Simulation summary

1. β-Ga2O3 in C2/m, interstitial H next to interstitial O, net spin 1 μB at charge 0 and 0 μB at charge -1, in a metastable form at charge 0: HSE06 + one-dimensional multiphonon theory (remark: one charge is never the lowest (negative U); the carrier changes its orbital on the way; such values missed their lab check badly, and real capture can be far faster) direct multiphonon-emission cross section for conduction-band electron capture at room temperature, q = 0 4.9e-15 cm², direct multiphonon-emission cross section for conduction-band electron capture at 150 K, q = 0 8.3e-15 cm², direct multiphonon-emission cross section for conduction-band electron capture at 450 K, q = 0 3.4e-15 cm², direct multiphonon electron capture coefficient at room temperature for the defect in charge state 0 1.1e-07 cm³/s, activation energy of the electron capture cross-section near 300 K, charge state 0 -0.02 eV
2. gaseous S(OH)(OEt), name: ethoxo(hydroxo)sulfur: binary-encounter-Bethe (BEB) theory on G0W0 levels//ωB97X-D3(BJ) (remark: this method missed its lab check) maximum total ionisation cross section by electron impact 13.0 Å²